Simulation summary

Within GGA-PBEsol, a P1 Sb1 Sn1 Sr2(010) slab (space group No. 11) (4.4-Å-thick slab) is found to have a surface energy of 0.55 J/m².
Within PET-OMAD-S (machine-learned potential), a Ba2 Rh1(11-20) slab (space group No. 164) (11.1-Å-thick slab) is found to have a surface energy of 0.22 J/m².
Within r2SCAN+D3(BJ)-ATM, a Hf1 P1 V2(100) slab (space group No. 63) (8.3-Å-thick slab) (remark: doubtful: it includes the strain energy of another functional's geometry) is found to have a surface energy of 3.03 J/m².
a Ti1 V1 W1(100) slab (space group No. 129) (10.8-Å-thick slab) was studied in r2SCAN+SOC (remark: doubtful: it includes the strain energy of another functional's geometry), where its surface energy equals 2.65 J/m².
a Ge1 Mg1 Sr1(100) slab (space group No. 62) (15.5-Å-thick slab) was studied in r²SCAN, where its surface energy equals 1.16 J/m².
a F6 Ge1 Li1 Rb1(11-20) slab (space group No. 149) (7.8-Å-thick slab) was studied in SevenNet-l3i5 (machine-learned potential), where its surface energy equals 0.59 J/m².
an Al4 Mn1 Ru5(110) slab (space group No. 123) (4.2-Å-thick slab) was studied in GGA-PBEsol, where its surface energy equals 2.64 J/m².
Within r2SCAN+SOC, a Sb1 Sc1 Sr1(100) slab (space group No. 129) (4.5-Å-thick slab) (remark: doubtful: it includes the strain energy of another functional's geometry) is found to have a surface energy of 0.78 J/m².
Within SevenNet-0 (machine-learned potential), a Cd1 Ga2 Hf1 O6(11-20) slab (space group No. 164) (5.1-Å-thick slab) is found to have a surface energy of 0.77 J/m².
a Ru1 Ta2(110) slab (space group No. 123) (9.0-Å-thick slab) was studied in MACE-MPA-0 (machine-learned potential), where its surface energy equals 2.25 J/m².
Within HSE06, an Al1 As2 Ga2 P1(010) slab (space group No. 44) (17.8-Å-thick slab) is found to have a surface energy of 0.66 J/m².
a Cu4 Pd7 Ti1(10-10) slab (space group No. 164) (3.7-Å-thick slab) was studied in LDA (remark: doubtful: it includes the strain energy of another functional's geometry), where its surface energy equals 2.29 J/m².
an O4 Sb1 Sc1(001) slab (space group No. 14) (10.5-Å-thick slab) was studied in r²SCAN, where its surface energy equals 1.54 J/m².
The (11-20) surface of In2Ga2STe3 (space group R3m) (4.1 Å film) was studied in SevenNet-l3i5 (machine-learned potential), where its surface energy equals 0.05 J/m².
Within r²SCAN, an Ag3 Cl4 Li1(100) slab (space group No. 121) (11.6-Å-thick slab) is found to have a surface energy of 0.30 J/m².
The (100) surface of WPt2Ni (space group I4/mmm) (3.8 Å film) was studied in GGA-PBEsol, where its surface energy equals 2.69 J/m².
a Ba1 Ge1 In1(11-20) slab (space group No. 156) (11.4-Å-thick slab) was studied in LDA (remark: doubtful: it includes the strain energy of another functional's geometry), where its surface energy equals 0.81 J/m².
Within MEAM (force field), a Co1 Fe1 Ni3(001) slab (space group No. 63) (5.2-Å-thick slab) is found to have a surface energy of 2.09 J/m².
Within EAM (force field), the (10-10) surface of NiCuAl4 (space group P-3m1) (4.9 Å film) is found to have a surface energy of 1.25 J/m².
Within HSE06, the (010) surface of CoZnSn (space group Ama2) (8.1 Å film) (remark: doubtful: it includes the strain energy of another functional's geometry) is found to have a surface energy of 0.20 J/m².
Within optB86b-vdW, a Ge1 Ni1 Ta1(001) slab (space group No. 62) (14.2-Å-thick slab) (remark: doubtful: it includes the strain energy of another functional's geometry) is found to have a surface energy of 2.65 J/m².
Within r²SCAN, a Ni1 Pt2 Y3(101) slab (space group No. 123) (13.0-Å-thick slab) is found to have a surface energy of 1.45 J/m².
Within r²SCAN, a Ca1 Ga3 Rh1(100) slab (space group No. 107) (10.5-Å-thick slab) is found to have a surface energy of 1.05 J/m².
The (001) surface plane of TlMnCl3 (thallium manganese chloride) (space group No. 62) (21.7-Å-thick slab) was studied in HSE06, where its surface energy equals 0.10 J/m².